| crystal | case | theory | remark | result |
|---|---|---|---|---|
| initially unpassivated aluminum (100) surface with fluorine adsorbed to an areal density of 0.8 atoms/nm² | removal of one surface atom as Al(g), A = 1.27 nm² per surface cell | r2SCAN+rVV10 | not checked against measurements; an upper bound | lowest-energy removal cost among the sites examined, any ligands taken off the surface 4.14 eV |
| a-Ga2O3 | Ga atom (bonded to 4 O; 3.80 Å from the defect) at an O vacancy holding one H (charge +1; as H on metal; the missing O was bonded to 3 Ga; nearest metals Ga at 1.7 Å, Ga at 2.0 Å, Ga at 2.0 Å, Ga at 2.9 Å and Ga at 3.1 Å) | r2SCAN meta-GGA | not checked against measurements; a learned potential made the glass; without the cell's charged background, about 0.2 eV higher per unit of positive charge; with the core hole its sign may differ | initial-state Ga 1s core-level shift (CLS) from the mean Ga binding energy in the defect-free film 0.25 eV; initial-state gallium 1s core-electron binding energy minus that of the same atom without the defect 0.13 eV |
| amorphous InGaZnO4 of low density (4.75 g/cm³) | In atom (bonded to 5 O; 3.92 Å from the defect) at an O vacancy holding one H (charge -1; as H on metal; the missing O was bonded to 3 In; nearest metals In at 2.0 Å, In at 2.6 Å, In at 2.9 Å, Zn at 3.1 Å and In at 3.6 Å) | HSE06 on r2SCAN geometries | such values missed their lab check, which had only other elements; a learned potential made the glass; metals trap two of the electrons, and in HSE06 such forms are almost never as stable as charge +1 | ¹¹⁵In C_Q 246 MHz |
| gas-phase dissociation Hhfac → CF3CCHC(O)CF3 + OH | parent molecule: hexafluoroacetylacetone (enol) | B2GP-PLYP-D3(BJ)//ωB97X-D3(BJ) | not checked against measurements | bond dissociation energy at 0 K 5.19 eV |